{"formula": "a-In-Ga-O (cation ratio In:Ga = 1:1)", "case": "Ga atom (bonded to 4 O at 1.81 to 1.89 Å), defect-free, quenched sample 5", "xc": "HSE06 on r²SCAN geometries", "remark": "such values missed their lab check; a learned potential made the glass", "⁷¹Ga C_Q [MHz]": 22.0}
{"formula": "amorphous Ga-Zn oxide (Ga:Zn = 1:1)", "case": "Ga atom (bonded to 5 O; 3.49 Å from the defect) at interstitial H (charge -1; as H on metal; nearest metals Ga at 1.6 Å, Zn at 2.1 Å, Ga at 2.9 Å, Zn at 3.0 Å and Zn at 3.3 Å)", "xc": "LAK on r²SCAN geometries", "remark": "such values missed their lab check; a learned potential made the glass; usually not the lowest form at this charge", "⁷¹Ga C_Q [MHz]": 20.0}
{"formula": "amorphous In-Ga-Zn oxide (In:Ga:Zn = 1:4:1)", "case": "Ga atom (neighbours O at 1.86, 1.87 and 1.90 Å; H at 1.55 Å; nearest metal Zn at 2.96 Å; 1.55 Å from the defect) at an O vacancy holding one H (charge +1; as H on metal; the missing O was bonded to 1 In and 3 Ga; nearest metals Ga at 1.9 Å, Ga at 2.1 Å, Ga at 2.5 Å, In at 2.5 Å and Ga at 3.2 Å)", "xc": "DFT-r2SCAN", "remark": "such values missed their lab check; a learned potential made the glass; the sign means little, as η is near 1", "⁷¹Ga C_Q [MHz]": 26.3, "asymmetry η_Q of the quadrupole coupling tensor": 0.91}
{"formula": "Ga2O3 in the amorphous phase", "case": "Ga atom (neighbours O at 1.87, 1.87 and 1.87 Å; H at 1.52 Å; nearest metal Ga at 2.94 Å; 1.52 Å from the defect) at an O vacancy holding one H (charge -1; as H on metal; the missing O was bonded to 3 Ga; nearest metals Ga at 1.6 Å, Ga at 1.9 Å, Ga at 2.1 Å, Ga at 3.2 Å and Ga at 3.4 Å)", "xc": "LAK on r²SCAN geometries", "remark": "such values missed their lab check; a learned potential made the glass; metals trap two of the electrons", "⁷¹Ga C_Q [MHz]": -31.7, "asymmetry η_Q of the quadrupole coupling tensor": 0.79}
{"formula": "In-Ga-Zn oxide (amorphous, 2:3:1 metal atomic ratio)", "case": "Ga atom (bonded to 4 O at 1.79 to 1.95 Å), defect-free, quenched sample 8", "xc": "HSE06 on r²SCAN geometries", "remark": "such values missed their lab check; a learned potential made the glass", "⁷¹Ga C_Q [MHz]": -31.3}
{"formula": "a-Ga-Zn-O (cation ratio Ga:Zn = 2:1)", "case": "Ga atom (bonded to 4 O; 3.62 Å from the defect) at an O vacancy (charge 0; the missing O was bonded to 2 Ga and 1 Zn; nearest metals Ga at 1.6 Å, Zn at 1.8 Å, Ga at 2.3 Å, Ga at 2.5 Å and Zn at 3.4 Å)", "xc": "HSE06 on r²SCAN geometries", "remark": "such values missed their lab check; a learned potential made the glass", "⁷¹Ga C_Q [MHz]": 21.9}
{"formula": "amorphous Ga-Zn oxide (Ga:Zn = 5:1)", "case": "Ga atom (bonded to 5 O; to 4 O without the defect; 2.27 Å from the defect) at interstitial H (charge -1; as a hydroxyl; nearest metals Ga at 2.3 Å, Zn at 2.4 Å, Ga at 2.6 Å, Ga at 3.1 Å and Zn at 3.2 Å)", "xc": "DFT-r2SCAN", "remark": "such values missed their lab check; a learned potential made the glass; metals trap two of the electrons", "⁷¹Ga C_Q [MHz]": 8.9, "asymmetry η_Q of the quadrupole coupling tensor": 0.30}
{"formula": "a-In-Ga-O (cation ratio In:Ga = 1:5)", "case": "Ga atom (bonded to 5 O; 3.72 Å from the defect) at an O vacancy holding two H (charge +2; as one H on metal and a hydroxyl; the missing O was bonded to 3 Ga; nearest metals Ga at 1.9 Å, Ga at 2.2 Å, Ga at 2.3 Å, In at 3.5 Å and Ga at 3.7 Å)", "xc": "DFT-r2SCAN", "remark": "such values missed their lab check; a learned potential made the glass", "⁷¹Ga C_Q [MHz]": 13.2, "asymmetry η_Q of the quadrupole coupling tensor": 0.75}
{"formula": "amorphous In-Ga oxide (In:Ga = 3:1)", "case": "Ga atom (bonded to 4 O at 1.81 to 1.85 Å), defect-free, quenched sample 5", "xc": "DFT-r2SCAN", "remark": "such values missed their lab check; a learned potential made the glass; the sign means little, as η is near 1", "⁷¹Ga C_Q [MHz]": -12.9, "asymmetry η_Q of the quadrupole coupling tensor": 0.94}
{"formula": "a-Ga-Zn-O (cation ratio Ga:Zn = 1:2)", "case": "Ga atom (bonded to 4 O; 3.92 Å from the defect) at an O vacancy holding one H (charge -1; as H on metal; the missing O was bonded to 4 Zn; nearest metals Zn at 1.8 Å, Zn at 1.8 Å, Zn at 2.0 Å, Zn at 2.2 Å and Ga at 3.1 Å)", "xc": "DFT-r2SCAN", "remark": "such values missed their lab check; a learned potential made the glass; it may ionize in a larger cell; metals trap two of the electrons, and in HSE06 such forms are almost never as stable as charge +1", "⁷¹Ga C_Q [MHz]": 13.7, "asymmetry η_Q of the quadrupole coupling tensor": 0.70}
{"formula": "a-In-Ga-O (cation ratio In:Ga = 1:2)", "case": "Ga atom (bonded to 4 O at 1.82 to 1.89 Å), defect-free, quenched sample 4", "xc": "DFT-r2SCAN", "remark": "such values missed their lab check; a learned potential made the glass", "⁷¹Ga C_Q [MHz]": -13.2, "asymmetry η_Q of the quadrupole coupling tensor": 0.48}
{"formula": "In-Ga-Zn oxide (amorphous, 1:2:1 metal atomic ratio)", "case": "Ga atom (bonded to 5 O; 3.88 Å from the defect) at an O vacancy (charge 0; the missing O was bonded to 1 In and 2 Zn; nearest metals Zn at 1.6 Å, In at 1.6 Å, Zn at 1.9 Å, Ga at 3.4 Å and Ga at 3.6 Å)", "xc": "LAK on r²SCAN geometries", "remark": "such values missed their lab check; a learned potential made the glass; the sign means little, as η is near 1", "⁷¹Ga C_Q [MHz]": 9.0}
{"formula": "In-Ga-Zn oxide (amorphous, 1:3:6 metal atomic ratio)", "case": "Ga atom (bonded to 5 O; 2.37 Å from the defect) at interstitial H (charge +1; as a hydroxyl; nearest metals Ga at 2.4 Å, Ga at 2.5 Å, Zn at 2.6 Å, Zn at 2.7 Å and Ga at 2.9 Å)", "xc": "DFT-r2SCAN", "remark": "such values missed their lab check; a learned potential made the glass", "⁷¹Ga C_Q [MHz]": -15.2, "asymmetry η_Q of the quadrupole coupling tensor": 0.88}
{"formula": "In-Ga-Zn oxide (amorphous, 1:1:2 metal atomic ratio)", "case": "Ga atom (bonded to 4 O; to 5 O without the defect; 2.43 Å from the defect) at an O vacancy holding two H (charge +2; as one H on metal and a hydroxyl; the missing O was bonded to 1 In, 1 Ga and 2 Zn; nearest metals Zn at 2.0 Å, Zn at 2.0 Å, In at 2.2 Å, Ga at 2.4 Å and Zn at 3.4 Å)", "xc": "DFT-r2SCAN", "remark": "such values missed their lab check; a learned potential made the glass", "⁷¹Ga C_Q [MHz]": -17.0, "asymmetry η_Q of the quadrupole coupling tensor": 0.13}
{"formula": "In-Ga-Zn oxide (amorphous, 2:1:3 metal atomic ratio)", "case": "Ga atom (bonded to 4 O; 3.54 Å from the defect) at an O vacancy (charge 0; the missing O was bonded to 1 Ga and 2 Zn; nearest metals Ga at 1.4 Å, Zn at 1.5 Å, Zn at 2.1 Å, Zn at 3.1 Å and In at 3.5 Å)", "xc": "HSE06 on r²SCAN geometries", "remark": "such values missed their lab check; a learned potential made the glass", "⁷¹Ga C_Q [MHz]": 7.4}
{"formula": "amorphous In-Ga-Zn oxide (In:Ga:Zn = 10:1:1)", "case": "Ga atom (bonded to 5 O; 3.20 Å from the defect) at an O vacancy (charge 0; the missing O was bonded to 2 Ga and 1 Zn; nearest metals Ga at 1.5 Å, Ga at 1.7 Å, Zn at 2.1 Å, Ga at 3.2 Å and In at 3.5 Å)", "xc": "HSE06 on r²SCAN geometries", "remark": "such values missed their lab check; a learned potential made the glass; it may ionize in a larger cell", "⁷¹Ga C_Q [MHz]": 23.5}
{"formula": "amorphous In-Ga-Zn oxide (In:Ga:Zn = 2:1:1)", "case": "Ga atom (bonded to 4 O; 2.45 Å from the defect) at interstitial H (charge +1; as a hydroxyl; nearest metals Ga at 2.4 Å, Ga at 2.6 Å, Ga at 2.8 Å, In at 3.1 Å and Zn at 3.1 Å)", "xc": "HSE06 on r²SCAN geometries", "remark": "such values missed their lab check; a learned potential made the glass", "⁷¹Ga C_Q [MHz]": -25.8}
{"formula": "a-Ga-Zn-O (cation ratio Ga:Zn = 1:5)", "case": "Ga atom (bonded to 4 O; 3.12 Å from the defect) at interstitial H (charge -1; as a hydroxyl; nearest metals Zn at 2.4 Å, Zn at 2.4 Å, Zn at 2.5 Å, Ga at 2.6 Å and Zn at 2.8 Å)", "xc": "LAK on r²SCAN geometries", "remark": "such values missed their lab check; a learned potential made the glass; metals trap two of the electrons, and in HSE06 such forms are almost never as stable as charge +1", "⁷¹Ga C_Q [MHz]": -12.0}
{"formula": "a-In-Ga-O (cation ratio In:Ga = 2:1)", "case": "Ga atom (bonded to 5 O; 3.36 Å from the defect) at an O vacancy holding one H (charge +1; as H on metal; the missing O was bonded to 2 In and 1 Ga; nearest metals Ga at 1.9 Å, In at 2.3 Å, In at 2.6 Å, In at 3.2 Å and In at 3.4 Å)", "xc": "LAK on r²SCAN geometries", "remark": "such values missed their lab check; a learned potential made the glass", "⁷¹Ga C_Q [MHz]": -12.6}
{"formula": "amorphous In-Ga-Zn oxide (In:Ga:Zn = 1:3:2)", "case": "Ga atom (bonded to 4 O at 1.82 to 1.90 Å), defect-free, quenched sample 8", "xc": "DFT-r2SCAN", "remark": "such values missed their lab check; a learned potential made the glass", "⁷¹Ga C_Q [MHz]": -17.7, "asymmetry η_Q of the quadrupole coupling tensor": 0.83}
{"formula": "In-Ga-Zn oxide (amorphous, 3:2:1 metal atomic ratio)", "case": "Ga atom (neighbours O at 1.85, 1.91, 2.04 and 2.09 Å; H at 1.62 Å; nearest metal In at 3.07 Å; 1.62 Å from the defect) at an O vacancy holding one H (charge -1; as H on metal; the missing O was bonded to 2 In and 1 Ga; nearest metals Ga at 1.9 Å, In at 2.3 Å, In at 2.3 Å, In at 3.3 Å and In at 3.5 Å)", "xc": "DFT-r2SCAN", "remark": "such values missed their lab check; a learned potential made the glass; it may ionize in a larger cell; metals trap two of the electrons, and in HSE06 such forms are almost never as stable as charge +1", "⁷¹Ga C_Q [MHz]": -27.7, "asymmetry η_Q of the quadrupole coupling tensor": 0.25}